DFT results

At the HSE06 on r2SCAN+rVV10 geometries level, a bilayer of GaSe-type GaInTe2 (Te-Ga-In-Te from the bottom) on GaSe-type GaInTe2 (Te-In-Ga-Te from the bottom) in AbbA BccB stacking (atomic planes listed from the bottom, A/B/C for anions and a/b/c for cations) (remark: not checked against measurements) shows a mean electrostatic potential at the upper layer's atoms minus the lower's of -44.3 mV.
According to HSE06 on r2SCAN+rVV10 geometries, an antiparallel bilayer of Bi2Te3 in AbCaB CbAcB stacking (atomic planes listed from the bottom, A/B/C for anions and a/b/c for cations) (remark: not checked against measurements) has a mean electrostatic potential at the upper layer's atoms minus the lower's of 44.0 mV.